Computed values

wurtzite ZnO (P63mc), interstitial Na, charge +1 / r²SCAN / distance from Na to O (the 3 nearest O): 2.15 Å / stretching force constant between Na and O (the 3 nearest O): 4.1 eV/Å² / distance from Na to O (the 4th to 6th nearest O): 2.33 Å / stretching force constant between Na and O (the 4th to 6th nearest O): 1.2 eV/Å² / distance from Na to Zn (the 3 nearest Zn): 2.35 Å / stretching force constant between Na and Zn (the 3 nearest Zn): 4.9 eV/Å²
a-In-Ga-O (cation ratio In:Ga = 1:1), Ga atom (bonded to 4 O at 1.80 to 1.94 Å), undefected host, quenched structure no. 5 / HSE06 on r2SCAN geometries (remark: such values missed their lab check; a learned potential made the glass) / quadrupole coupling C_Q of ⁷¹Ga: -28.8 MHz